DFT results

With r2SCAN on r2SCAN+rVV10 geometries, we obtain for a surface Ta atom (bonded to 3 N, and to N of the adsorbate; level with the adsorbate-free surface's top heavy atom) beside reacted NF3 (split into N (on Ta) and 3 × F (on Ta)) on clean cubic TaN(100) in a distorted geometry (coverage 0.65 per nm²) (remark: the thin slab distorts; the surface is metastable, as it has a lower form; other products may be lower) a net Bader charge of the tantalum atom in the ground state of 2.06 e and a Ta Bader charge (core-hole state, incl. hole charge) of 1.60 e. With r2SCAN+rVV10, we obtain for single Ta atom on free-standing ML 1H-WSe$_2$ with an in-plane Se divacancy, both vacancies in the top face at adjacent sites (where it lands from above) a Q$_B$(Ta) of 0.83 e, a m$_{Hirshfeld}$(Ta) of 0.14 μ_B, a net spin moment of 1 μ_B, a minimum Ta–W distance of 2.51 Å and a minimum Ta–Se distance of 2.73 Å. Calculations on interstitial Ta in amorphous Ta$_{75}$Si$_{25}$ (relaxed from the largest voids, mean over sites) with r2SCAN (remark: a learned potential made the glass) yield a Bader partial charge of tantalum at the transition state of the lowest-activation-energy hop of 0.09 e, a V$_{Bader}$(Ta) at the lowest-barrier saddle point of 17.6 Å³, a magnetic moment of Ta at the easiest hop's saddle of 0.0 μ_B and a nearest-neighbor distance of Ta at the saddle point of the lowest-barrier hop of 2.57 Å. With r2SCAN+rVV10, we obtain for one Ta atom on a substrate-free 1T-HfSe$_2$ single layer with an isolated Se vacancy in the upper atomic plane of Se (where it lands from above) a Q$_B$(Ta) of 0.30 e, a m$_{Hirshfeld}$(Ta) of 0.58 μ_B, a net spin moment of 1 μ_B, a minimum Ta–Se distance of 2.54 Å and a minimum Ta–Hf distance of 2.81 Å. With r2SCAN+rVV10, we obtain for one Ta atom on suspended single-layer 1T-ZrS$_2$ with a closest-spaced pair of V_S, one per face (where it lands) a Q$_B$(Ta) of 0.85 e, a m$_{Hirshfeld}$(Ta) of 0.06 μ_B, a net spin moment of 1 μ_B, a minimum Ta–S distance of 2.33 Å and a minimum Ta–Zr distance of 2.89 Å. Calculations on Ta_Cu at the (111) CTB in copper (Fm-3m) with r2SCAN yield a tantalum Bader net charge at the nearest site to the fault plane of 1.19 e, a shortest interatomic distance from Ta at the site adjacent to the fault plane (closest site) of 2.582 Å, a Q$_{Bader}$(Ta), far from the fault of 1.18 e, a d$_{NN}$(Ta) far from the fault of 2.582 Å and a relaxation volume far from the fault of 8.0 Å³. With r2SCAN on r2SCAN+rVV10 geometries, we obtain for a surface Ta atom (bonded to 10 Ta, and to Cl and Al of the adsorbate; 0.1 Å above the adsorbate-free surface's top heavy atom) beside reacted AlCl3 (split into Al (on Ta) and 3 × Cl (on Ta)) on adsorbate-free Ta(110) (coverage 0.81 per nm²) (remark: other products may be lower) a net Bader charge of the tantalum atom in the ground state of 0.09 e and a Ta Bader charge (core-hole state, incl. hole charge) of -0.72 e. Calculations on interstitial Ta in amorphous WN (relaxed from the largest voids, mean over sites) with r2SCAN (remark: a learned potential made the glass) yield a Bader partial charge of tantalum at the transition state of the lowest-activation-energy hop of 1.95 e, a V$_{Bader}$(Ta) at the lowest-barrier saddle point of 12.2 Å³, a magnetic moment of Ta at the easiest hop's saddle of 0.0 μ_B and a nearest-neighbor distance of Ta at the saddle point of the lowest-barrier hop of 2.00 Å.